Computed values

[PBE0-D3(BJ)] gaseous LaCl2(NMe2): La-L bond length (L bound through Cl) = 2.623 Å, La-L bond length (L bound through N) = 2.192 Å, central La atomic charge from intrinsic atomic orbitals = 1.17 e, QTAIM charge on the central La = 2.06 e
[PBE0-D3(BJ)] gaseous LaCl2(OSiMe3): La-L bond length (L bound through Cl) = 2.608 Å, La-L bond length (L bound through O) = 2.088 Å, central La atomic charge from intrinsic atomic orbitals = 1.24 e, QTAIM charge on the central La = 2.13 e
[ωB97X-D3(BJ)] gaseous LaCl2(OMe)⁻, doublet, anion of: dichloro(methoxo)lanthanum: centre-to-ligand La–Cl distance = 2.693 Å, r(La-O) = 2.182 Å, θ_Cl-La-Cl = 114 deg, angle subtended at La by Cl and O = 111 deg